Calculated properties

Calculations on the N_O defect in a-In-Zn-O (In/Zn = 2/1) (original O-site coordination: 1 Zn + 2 In at 1.90, 2.05 and 2.08 Å, respectively) with HSE (remark: a learned potential made the glass; not checked against measurements, and a related check on crystals missed; the RPA puts such levels lower in energy; one site in one model; includes a lasting rearrangement of the glass) yield a transition level below conduction band (+1/-1) of 0.37 eV.
With HSE06 (relaxed in HSE06), we obtain for an O-O dimer formed by self-trapped holes (peroxide, defect charge +2) in an amorphous oxide with cation ratio In:Ga:Zn = 1:3:6 (on atoms within a few Å of an O site at the top of the valence band, originally bonded to Zn at 1.93 Å, Zn at 2.02 Å, Zn at 2.03 Å, Zn at 2.13 Å, Fermi level at the conduction band minimum, against the perfect film) (remark: a learned potential made the glass; not checked against measurements, and a related check on crystals missed; one site in one model) a formation energy (charge +2) of 3.37 eV.
Calculations on an isolated pair of neutral Y and La atoms (lowest electronic state found, relative to the separate atoms) with scalar-relativistic PBE0 (remark: not checked against measurements) yield an interaction energy (1.4 Å apart) of 55.52 eV, an interaction energy (1.5 Å apart) of 37.02 eV, an interaction energy (1.6 Å apart) of 24.49 eV, an interaction energy (1.8 Å apart) of 10.02 eV, an interaction energy (2 Å apart) of 2.930 eV and an interaction energy (2.2 Å apart) of -0.237 eV.
Calculations on the point defect S_O in corundum (aluminium oxide) (net spin moment: 1 μB for charge +5, 0 μB for charge +4) with HISS (remark: it has rearranged away from the named sites; an unsure charge correction; such barriers missed their lab check, and real ones can be far lower) yield a classical capture barrier from the configuration-coordinate curves (hole capture at charge +4) of 0.00 eV and a Marcus capture barrier (hole capture at charge +4) of 0.00 eV.
Calculations on [Ga(C5HF6O2)(H2O)4]2+ (solvent: water) (octahedral, singlet, ligand bound by 2 carbonyl O; ligand, in any protonation state: hexafluoroacetylacetonate) with ωB97M-V/SMD//B3LYP-D4 with 12 explicit outer waters yield a total intrinsic atomic orbital charge on the outer waters of 0.69 e.
With PBEsol on r2SCAN geometries, we obtain for silver diffusion by exchange with a vacancy in titanium monocarbide (Fm-3m) (C-site species + V_C pair, chemical-potential range cut off by elemental precipitation or spontaneous vacancies, stability against other compounds not imposed) (remark: the same calculation in r2SCAN missed its lab check; diffusion in real samples may be far faster) an activation energy of diffusion with equilibrium vacancies (Ti-rich) of 2.86 eV and an activation energy of diffusion with equilibrium vacancies (C-rich) of 3.53 eV.
With transition-state theory on ωB97M-V//r2SCAN+rVV10, we obtain for tetrakis(dimethylamido)hafnium adsorbed on a full inhibitor layer of bis(dimethylamino)dimethylsilane (bound by SiMe2(NMe2)2 + H* → SiC4H12N* + C2H7N; 1.7 per nm²) on amorphous HfO2 with 6.7 OH per nm² (1.19 nm² cell, gas at 10 Pa) (remark: not checked against measurements; one patch of a glass that a learned potential made; with estimated vibrations) a log10 of the equilibrium fractional coverage by the intact molecule, ignoring reactions (250 °C) of -6.0.
Calculations on CH3C(CH)CH adsorbed on Al/Ni-terminated NiAl(110) with rev-vdW-DF2 (remark: this method missed its lab check) yield a formation energy (against CH4(g) and H2(g)) of 4.13 eV.
Calculations on an uncharged 180° domain wall in a CuInP2S6-type monolayer of CuInP2S6 (at +2% biaxial strain, started between two rows of mobile ions, two walls per 2 cells) with r2SCAN+rVV10 (remark: not checked against measurements; the wall may be at a saddle, and functionals differ widely) yield a wall energy (negative if stripes are preferred) of -9.88 meV/Å and a peak polar displacement between the walls as a share of the uniform layer's of 1.03.
Calculations on an O atom (neighbours Ga at 1.80 Å (which has 4 O), Zn at 2.06 Å (4 O), In at 2.17 Å (6 O)) in underdense amorphous InGaZnO4 of density 5.53 g/cm³ (defect-free, melt-quenched sample 1, broadened by 1 eV, energy scale aligned to the experimental peak of ZnO) with r2SCAN with a full core hole (remark: such values missed their lab check; a learned potential made the glass) yield an onset of the O K-edge absorption (where the cross-section reaches 0.25 Mb) of 531.52 eV, a centroid of the O K-edge absorption (over 528 to 548 eV) of 538.23 eV, a peak energy of the O K-edge absorption (1st of 3 peaks) of 534.8 eV, a peak energy of the O K-edge absorption (2nd of 3 peaks) of 538.8 eV and a peak energy of the O K-edge absorption (3rd of 3 peaks) of 541.2 eV.
With vdW-DF2, we obtain for atomic Cl adsorbed on Cu(100), with half a layer of Cl in fourfold hollows (c(2×2)) (coverage 0.99 per nm²) (remark: not checked against measurements) an adsorption energy (negative if bound) of -1.65 eV and an adsorption energy (against half a free Cl2 molecule) of -0.52 eV.
With ωB97M-V//ωB97X-D3(BJ), we obtain for the gas-phase dissociation ZrCpF3 → ZrCpF2 + F (remark: not checked against measurements) a bond dissociation energy at 0 K of 6.44 eV.
With CCSD(T)//PBE0-D3(BJ), we obtain for the gas-phase reaction YMe3 + NH3 → YMe2(NH2) + CH4 (remark: not checked against measurements) a reaction enthalpy at 298 K of -127.7 kJ/mol.
Calculations on the C54 TiSi2(001) / 3 atomic planes of Ta-terminated rock-salt TaN(111) / bcc Mo(110) junction (bottom/middle/top, coincidence cell of 6:14:16 surface cells, strained by ≤ 2.5%, close-packed rows at 18° (middle vs bottom) and 0° (top vs middle), c > b > a) with RPBE (remark: the same calculation in r2SCAN missed its lab check; an idealized interface) yield a work of adhesion (between the lower TiSi2 and the TaN) of 3.82 J/m² and a work of adhesion (between the TaN and the upper Mo) of 5.13 J/m².
With PBE0-D3(BJ)/SMD//B3LYP-D4 with no outer waters, we obtain for the aqueous conversion of [Al(C3H3O4)(H2O)4]²⁺ (octahedral, singlet, ligand bound by 2 carboxyl O, protonated at carboxyl O) to [Al(C3H3O4)(H2O)5]²⁺ (octahedral, singlet, ligand bound by 1 carboxyl O, protonated at carboxyl O) (balanced by liquid water; ligand, in any protonation state: malonate) (remark: not checked against measurements) a standard Gibbs energy change at 25 °C of -4.7 kJ/mol.
Calculations on the reactant complex of the gas-phase reaction Hf(CH3O)3Cp + HOSiH2OSiH2OH → Hf(OSiH2OSiH2OH)(CH3O)3 + CpH (singlet; path: direct proton transfer from the second OH; second reactant: a molecular model of a pair of neighbouring silanols; surface modeled: silica) with ωB97M-V//ωB97X-D3(BJ) (remark: not checked against measurements) yield an enthalpy at 298 K relative to the separated reactants of -81.6 kJ/mol.
With r2SCAN + Boltzmann transport with a constant mean free path, we obtain for gamma2′-AuCd (at the r2SCAN equilibrium geometry, lattice constants ordered b < a < c) (remark: this method missed its lab check; the mean Hall coefficient's sign depends on the scattering that is assumed) an ordinary weak-field Hall coefficient at 295 K (negative if electron-like) (field along a) of 0.570 ×10⁻¹⁰ m³/C, an ordinary weak-field Hall coefficient at 295 K (negative if electron-like) (field along b) of -0.269 ×10⁻¹⁰ m³/C, an ordinary weak-field Hall coefficient at 295 K (negative if electron-like) (field along c) of 0.429 ×10⁻¹⁰ m³/C and an ordinary weak-field Hall coefficient at 295 K (negative if electron-like) (averaged over directions) of 0.243 ×10⁻¹⁰ m³/C.
Calculations on the etch step (*O)3SiF + CH2F2(g) → (*O)2SiF2 + *OCH2F (CH2F2 breaking the Si-O back bond) on amorphous SiO2 with 4.1 OH per nm² (at the Si that starts bonded to F at 1.58, O at 1.60, O at 1.61 and O at 1.63 Å, whose 1.63 Å bond breaks, 1.45 nm² cell) with RPBE//r2SCAN+rVV10 (remark: r2SCAN+rVV10 missed its lab check on barriers; a lower path may exist; one patch of a glass that a learned potential made; one site of one small amorphous model; the reference surface relaxed to a lower form; the surface is metastable, as it has a lower form) yield an activation barrier (from the adsorbed state) of 2.80 eV, a transition-state energy (relative to the separated reactants) of 2.89 eV, a reverse barrier of 3.78 eV and an overall barrier (largest rise from any state to a later one) of 2.89 eV.
With harmonic transition-state theory on optB88-vdW//rev-vdW-DF2, we obtain for the reaction Ni(tmeda)Cl2* + SiH3* → Ni(tmeda)Cl* + SiH3Cl* on Ni-terminated δ-Ni2Si(100) (axes b < a < c) (tmeda: tetramethylethylenediamine) (remark: the same calculation in rev-vdW-DF2 missed its lab check on barriers) a log10 of the forward rate constant in s⁻¹ (200 °C, per site at unit coverages) of 1.4, a log10 of the forward rate constant in s⁻¹ (300 °C, per site at unit coverages) of 3.6, a log10 of the forward rate constant in s⁻¹ (400 °C, per site at unit coverages) of 5.1 and a log10 of the backward rate constant in s⁻¹ (300 °C, per site at unit coverages) of -3.5.
With LC-ωPBE-D3(BJ)/SMD//B3LYP-D4 with no outer waters, we obtain for the reaction of [Fe(H2O)6]³⁺ with C2H2N3⁻ in water to give [Fe(C2H3N3)(OH)(H2O)4]²⁺ and H2O (ligand, in any protonation state: 1,2,4-triazole) (remark: the same calculation in ωB97M-V/SMD missed its lab check; the method's mean absolute error on like measurements is 8.8 log units) a log10 of the binding constant at 25 °C of 25.9.
Calculations on the reaction Ir(cyclo[CCH2CH2CHCHCH2CH2CH])(Cp)* → Ir(Cp)* + cyclo[CCH2CH2CHCHCH2CH2CH]* on Ir(211) with rev-vdW-DF2 (remark: this method missed its lab check; the barrier may be far too high, as the path may not begin at the reactant's lowest pose) yield an activation barrier from the adsorbed reactant of 0.99 eV.
Calculations on gas-phase dissociative attachment (e + Sb(SiH3) → SiH3 + Sb⁻) with r2SCAN-D4//ωB97X-D3(BJ) (remark: not checked against measurements) yield a thermochemical threshold energy at 0 K of 1.08 eV.
With optB88-vdW//rev-vdW-DF2, we obtain for Mo(HCl)(NH)Cl adsorbed on Mo/N-terminated β-Mo2N(001) (remark: the same calculation in rev-vdW-DF2 missed its lab check; some starts fell apart, so it may be short-lived) a formation energy (against Mo(s), HCl(g), NH3(g) and H2(g)) of -2.28 eV.
With DLPNO-CCSD(T)/CBS//B3LYP-D4 plus ωB97M-V/SMD solvation, we obtain for the conversion of HF and SiH(GeH3)2(SiH3) to SiHF(GeH3)(SiH3) and GeH4 in an aqueous medium (undissociated solutes at 1 mol L⁻¹ in pure water, no explicit solvent molecules) (remark: checked against only a few measurements; the continuum hydrates HF too weakly) a Gibbs energy of reaction at 25 °C of -73.3 kJ/mol.